When the reaction O-H* + Ti(OiPr)4 → O-Ti(OiPr)3* + iPrOH (first ligand exchange) on amorphous Ta2O5 with 4.7 OH/nm² (1.27 nm² cell) is calculated with r2SCAN+rVV10 (remark: one patch of a glass that a learned potential made), the net Bader charge of the reacting H atom at the saddle point is 0.64 e and the net Bader charge of the reacting Ti atom at the saddle point is 2.28 e. We ran CCSD(T) with measured sublimation enthalpies and rev-vdW-DF2's formation energy of the solid on the reaction Al(CH3CH(CH2)CH3)3(g) + Ni(PF3)4(g) → NiAl(s) + 3 CH3C(CH2)CH3(g) + 4 PF3(g) + 3/2 H2(g) and found that its ΔHr at 298 K is 2.45 eV. We ran r2SCAN on r2SCAN+rVV10 geometries on the reaction Hf-O + H2O → Hf-OH + H-O of one molecule with one Hf-O bond in HfSiO4 with an amorphous structure (lowest found in a search over such bonds) (remark: barely checked against measurements; a learned potential made the glass; probably about 0.2 eV too low, to judge by coupled cluster on molecules; the search is unsure in glasses with a metal; the molecule may have easier ways to react; the attacked bond doesn't fully break) and found that its energy of the activated complex relative to the free gas and the bare glass is -0.57 eV. We ran r2SCAN+rVV10 on polar orthorhombic (space group No. 29, Pca2_1) Hf0.5Zr0.5O2 containing W on 12.5% of cation sites and compensating cation-site vacancies on 6.25% of cation sites (stress-free, one quasi-random Zr14Hf12W4O64 cell, single domain, axis 1 the long one and 3 along the polarization as counted from fluorite) (remark: not checked against measurements; the polar phase is strongly distorted) and found that its elastic stiffness C11 is 225 GPa, its elastic stiffness C22 is 305 GPa, its elastic stiffness C33 is 299 GPa, its elastic stiffness C23 is 118 GPa, its elastic stiffness C13 is 67 GPa and its elastic stiffness C12 is 113 GPa. We ran PBE0-D3(BJ)//ωB97X-D3(BJ) on the gas-phase dissociative electron attachment e⁻ + ZnMe(NMe2) → Zn(NMe2)⁻ + CH3 (remark: not checked against measurements) and found that its 0 K thermochemical limit for the reaction is 1.79 eV. When bis(ethylcyclopentadienyl)ruthenium adsorbed on a full inhibitor layer of 1,2,4-triazole (bound by triazole + NH2* → C2H2N3* + NH3; 3.4 per nm²), less one molecule per cell, on amorphous Si3N4 with 4.3 NH2 and 4.3 NH per nm² (1.16 nm² cell) is calculated with HSE06-D3(BJ)//r2SCAN+rVV10 (remark: not checked against measurements; one patch of a glass that a learned potential made; the slab has a lower form), the molecular E_ads, negative for exothermic adsorption is -1.13 eV. When the aqueous conversion of [Pb(C3H4N2)(H2O)4]²⁺ (roughly square pyramidal, singlet, ligand bound by 1 ring N, protonated at ring N) to [Pb(C3H4N2)(H2O)2]²⁺ (trigonal pyramidal, singlet, ligand bound by 1 ring N, protonated at ring N) (balanced by liquid water; ligand, in any protonation state: pyrazole) is calculated with r2SCAN-D4/SMD//B3LYP-D4 with no outer waters (remark: not checked against measurements), the standard Gibbs energy change (ΔG°, 25 °C) is 2.9 kJ/mol. When the 6-cation-layer rutile (P42/mnm) SnO2(101) slab in vacuum (with 1 × (O replaced by 2 F) on each face per 27 Å² cell) is calculated with PBEsol on r2SCAN+rVV10 geometries (remark: not checked against measurements), the specific surface energy (mean of both faces, relative to the crystal and free HF and H2O at 0 K) is 0.62 J/m^2, the energy relative to the bulk rutile (P42/mnm) phase and free HF and H2O at 0 K is 175.0 meV per cation, the oxygen-to-fluorine substitution energy of the bare film per O replaced by 2 F (reactant HF, byproduct H2O, negative if favorable) is -1.592 eV and the absolute difference in E_vac between the top and bottom surfaces is 0.00 eV. When the reaction CHNH2* → NH2* + CH* on Ru(10-11) is calculated with rev-vdW-DF2 (remark: this method missed its lab check), the activation energy from the adsorbed reactant is 0.90 eV. When PF adsorbed on the Si-terminated (10-11) surface of hexagonal MoSi2 is calculated with rev-vdW-DF2, the net adsorbate charge (Bader partitioning of the electron density) is -0.71 e, the Δφ on adsorption at 1.07 nm² per adsorbate is 0.06 eV and the maximum harmonic vibrational wavenumber of the adsorbate is 731 cm^-1. We ran ωB97M-V//ωB97X-D3(BJ) on the gas-phase dissociation InMe(OH)2⁻ → In(OH)2 + CH3⁻ (remark: not checked against measurements) and found that its energy change on dissociation at 0 K is 3.40 eV. When a Si atom (in C6H18N3Si; bonded to 3 N, and to 2 Rh of the surface) of reacted SiH(NMe2)3 (split into C6H18N3Si (on Rh) and H (on Rh)) on bare Rh(111) slab (coverage 1.01 per nm²) is calculated with r2SCAN ΔSCF on r2SCAN+rVV10 geometries (remark: not checked against measurements; other products may be lower), the core-level Si 2p3/2 binding-energy shift (relative to Si bonded to H and 3 N in gaseous SiH(NMe2)3, after adding the adsorbate-free surface's work function) is -0.25 eV, the initial-state part of the Si 2p3/2 shift (relative to Si bonded to H and 3 N in gaseous SiH(NMe2)3, after adding the adsorbate-free surface's work function) is 2.37 eV and the final-state (screening) part of the Si 2p3/2 shift (relative to Si bonded to H and 3 N in gaseous SiH(NMe2)3, after adding the adsorbate-free surface's work function) is -2.62 eV. When Hf0.5Zr0.5O2:Gd (Pca2₁, 6.25% cation-site substitution, 1.56% of O sites vacant for charge balance) ((001) film at 0% biaxial strain, one quasi-random Hf15Zr15Gd2O63 cell) is calculated with DFT-PBEsol (remark: not checked against measurements), the tr(ε^S)/3 (static, relative) is 24.4, the out-of-plane static relative permittivity of the film, strain-clamped is 25.8, the ε∞ (mean) is 5.26, the long-axis (a) static dielectric constant, strain-clamped is 21.2, the κ along b (static, fixed strain) is 26.1 and the εcc(0) at fixed strain, c being the polar axis is 25.8. We ran HSE06-D3(BJ)//r2SCAN+rVV10 with a ωB97M-V cluster correction on the reaction CH3* + H* → CH4(g) (recombinative desorption) at two bonded surface atoms (Ge-CH3 and Ge-H) on otherwise H-passivated Si(110) surface (1.25 nm² cell) (remark: not checked against measurements) and found that its reaction energy to the separated products is 1.17 eV, its ΔEr to the adsorbed product state, prior to desorption is 0.98 eV and its energy required to desorb the gaseous product is 0.20 eV. We ran PBEsol on HSE06 geometries on the cobalt interstitial (Co_i) in 4H-SiC (4H polytype, charge 0, spin 1/2, about Cs symmetry, nucleus: Si with 4 C at 1.86 to 1.98 Å and 1 Co at 2.24 Å, 2.24 Å from the atom with the most spin) (remark: this charge is never the stable one; the isotropic part lacks core polarization) and found that its ²⁹Si Fermi contact term is 8.13 MHz and its b(²⁹Si) (A∥ = a + 2b) is -0.03 MHz. We ran r2SCAN ΔSCF on r2SCAN+rVV10 geometries on a C atom (bonded to H and 2 C; one of 5 alike) of intact adsorbed PhSH on SiO2 (amorphous, dried, strained and exposed Si, free OH: 1.4/nm²) (coverage 0.69 per nm²) (remark: not checked against measurements; one small patch, and a learned potential made the glass; the surface is metastable, as it has a lower form) and found that its core-level C 1s binding-energy shift (relative to C bonded to H and 2 C in gaseous PhSH, 1.39 and 1.39 Å from its heavy neighbours) is 0.42 eV, its initial-state part of the C 1s shift (relative to C bonded to H and 2 C in gaseous PhSH, 1.39 and 1.39 Å from its heavy neighbours) is 1.12 eV and its final-state (screening) part of the C 1s shift (relative to C bonded to H and 2 C in gaseous PhSH, 1.39 and 1.39 Å from its heavy neighbours) is -0.70 eV. When shear displacement of 1/2[1-10] across the (111) slip plane in cubic Al3Sc (space group Pm-3m) (between atomic planes 2.38 Å apart, under 2% compressive biaxial strain in the plane) is calculated with LDA on r2SCAN geometries (remark: not checked against measurements), the unstable stacking fault energy γ_usf with in-plane relaxation also allowed is 749 mJ/m². When an O atom (in Cl3MoO; bonded to Mo, and to Al of the surface) of reacted MoOCl4 (split into Cl3MoO (on Al and Ru) and Cl (on Al and Ru)) on clean (110) surface of RuAl (coverage 1.00 per nm²) is calculated with RPBE ΔSCF on r2SCAN+rVV10 geometries (remark: not checked against measurements; other products may be lower), the O 1s XPS chemical shift referenced to O bonded to Mo in the free MoOCl4 molecule after addition of the adsorbate-free surface's work function is -4.34 eV. We ran DFT (LDA) on w-AlN:Gd with Gd at 16.7% of cation sites ((0001) film at -1% biaxial strain, one quasi-random Al40Gd8N48 cell, single domain) (remark: not checked against measurements) and found that its elastic stiffness C11 is 316 GPa, its elastic stiffness C12 is 150 GPa, its elastic stiffness C13 is 124 GPa, its elastic stiffness C33 is 308 GPa and its elastic stiffness C44 is 83 GPa. We ran DFT-PBEsol on randomly placed H atoms on N sites in Mo2N (space group I41/amd) (3.1 per 100 lattice sites, or 9% of the N sites) (remark: the perfect host distorts too; even the perfect host changes shape in PBEsol, so it may not keep this structure) and found that its typical H–H nearest-neighbor distance is 4.73 Å, its typical shortest H–N distance for each H atom is 2.91 Å, its typical shortest H–Mo distance for each H atom is 1.96 Å, its typical N–N nearest-neighbor distance is 2.82 Å, its typical shortest N–Mo distance for each N atom is 2.09 Å and its typical Mo–Mo nearest-neighbor distance is 2.74 Å. When an O atom (bonded to 1 In and 2 Ga; 3.18 Å from the defect) at an O vacancy holding one H (charge -1; as H on metal; the missing O was bonded to 1 In and 2 Ga; nearest metals Ga at 1.9 Å, Ga at 2.1 Å, In at 2.2 Å, In at 3.5 Å and Ga at 3.7 Å) in In-Ga-O in the amorphous phase (In:Ga at. ratio 1:1) is calculated with DFT-r2SCAN (remark: such values missed their lab check; a learned potential made the glass; metals trap two of the electrons, and in HSE06 such forms are almost never as stable as charge +1), the ¹⁷O QCC (C_Q) is 4.55 MHz and the quadrupolar asymmetry parameter ηQ is 0.53. When an O atom (bonded to 1 In, 1 Ga and 2 Zn at 1.83 to 2.13 Å) in amorphous InGaZnO4 quenched at 3 K/ps (defect-free, quenched sample 5) is calculated with r2SCAN with semicore states (remark: such values missed their lab check; a learned potential made the glass; the sign means little, as η is near 1), the ¹⁷O QCC (C_Q) is 2.46 MHz. When CH2 on Si(100)-(2×1) with each dimer atom capped by a single H (coverage 0.85 per nm², intact) is calculated with r2SCAN+rVV10 (remark: at best metastable, as a reacted form is lower in r2SCAN+rVV10; a bond of the surface opens), the Bader net charge on the adsorbed molecule or its fragments is -1.28 e, the adsorption-induced change in vacuum level, ΔE_vac is 0.09 eV and the absolute net spin population of the adsorbate from Hirshfeld analysis is 0.00 μB. We ran optB88-vdW//rev-vdW-DF2 on CH3CHCH2(ads) on CoSi(100) with Co/Si termination (remark: the same calculation in rev-vdW-DF2 missed its lab check) and found that its adsorption energy E_ads (negative = bound) is -1.29 eV and its formation energy (reference species: CH4(g), H2(g)) is 1.51 eV. When one impact of a neutral 25 eV He atom on adsorbate-free W(100) (incident along the normal, on a line that passes 1.18 Å from W at the top and 1.37 Å from W 1.5 Å below the top, slab at 0 K, at the moment of the greatest force on the projectile) is calculated with r2SCAN+rVV10 on r2SCAN geometries (remark: not checked against measurements; one trajectory, not a mean), the PE vs. resting slab + distant projectile is 20.06 eV. When aqueous [Ru(NH3)6]²⁺ (octahedral, singlet) is calculated with ωB97M-V/SMD//B3LYP-D4 with no outer waters, the IAO-derived charge on the ruthenium atom is 0.71 e, the average ammine ligand charge (IAO) is 0.22 e and the most positive IAO partial charge among the hydrogen atoms is 0.323 e. We ran DFT-PBEsol on Hf0.5Zr0.5O2:La (Pca2₁, 6.25% cation-site substitution, 1.56% of O sites vacant for charge balance) ((001) film at +1% biaxial strain, one quasi-random Hf15Zr15La2O63 cell, single domain, axis 1 the long one and 3 along the polarization as counted from fluorite) (remark: not checked against measurements) and found that its elastic stiffness C11 is 297 GPa, its elastic stiffness C22 is 343 GPa, its elastic stiffness C33 is 337 GPa, its elastic stiffness C23 is 113 GPa, its elastic stiffness C13 is 94 GPa and its elastic stiffness C12 is 109 GPa. We ran CCSD(T)//ωB97X-D3(BJ) on the gas-phase dissociative ionization e⁻ + PH2(SMe) → PH(SMe)⁺ + H + 2 e⁻ (remark: not checked against measurements) and found that its 0 K thermochemical limit for the reaction is 10.74 eV. We ran LAK on r2SCAN geometries on a Ga atom (neighbours O at 1.82, 1.89 and 1.91 Å; nearest metal Ga at 2.89 Å; 1.87 Å from the defect) with the most spin in its sphere at an O vacancy (charge +1; the missing O was bonded to 4 Ga; nearest metals Ga at 1.9 Å, Ga at 2.1 Å, Ga at 2.4 Å, Ga at 2.4 Å and Ga at 3.2 Å) in In-Ga-O in the amorphous phase (In:Ga at. ratio 1:5) (remark: not checked against measurements; a learned potential made the glass; the isotropic part lacks core polarization; this form is never the stable one in HSE06) and found that its Fermi contact term of the ⁶⁹Ga nucleus is 2595 MHz, its smallest-magnitude ⁶⁹Ga A-tensor principal value is 2517 MHz, its intermediate-magnitude principal value of the ⁶⁹Ga hyperfine tensor is 2520 MHz and its ⁶⁹Ga hyperfine principal value (largest in magnitude) is 2747 MHz. We ran CCSD(T)//ωB97X-D3(BJ) on the gas-phase EI fragmentation WOI2 + e⁻ → [WI2]⁺ + O + 2e⁻ (remark: not checked against measurements; some of this molecule's thresholds have a large triples correction) and found that its 0 K thermochemical limit for the reaction is 15.30 eV. We ran HSE06 on r2SCAN geometries on a Ga atom (bonded to 5 O at 1.82 to 2.13 Å) in glassy Ga2O3 (defect-free, quenched sample 3) (remark: such values missed their lab check; a learned potential made the glass) and found that its ⁷¹Ga quadrupole coupling constant (C_Q) is -25.6 MHz. We ran rev-vdW-DF2 on the surface reaction Ti(NH2)Cl(ads) → Ti(HCl)(NH)(ads) on TiN(100) with N/Ti termination (remark: this method missed its lab check) and found that its activation energy from the adsorbed reactant is 3.12 eV.